DFT results

* amorphous SiO2 with 4.1 OH per nm², carrying the product of O-H* + Mo(PhEt)2 → O-Mo(PhEt)(PhEt·H)*, reaction Mo(PhEt)(PhEt·H)* + H2 → Mo(PhEt·H)(H2)* + PhEt (with the co-reactant's H-H bond parted), 1.45 nm² cell, gas at 10 Pa: transition-state theory on r2SCAN+rVV10 (remark: not checked against measurements; a lower path may exist; a structure isn't fully relaxed; one patch of a glass that a learned potential made; the adsorbed product is no minimum; the precursor's own reaction is doubtful; the slab has a lower form; with estimated vibrations) log10 of the net rate per site in s⁻¹, ignoring competing reactions (150 °C) -17.4, log10 of the net rate per site in s⁻¹, ignoring competing reactions (250 °C) -12.6, log10 of the net rate per site in s⁻¹, ignoring competing reactions (350 °C) -9.3, log10 of the net rate per site in s⁻¹, ignoring competing reactions (450 °C) -7.0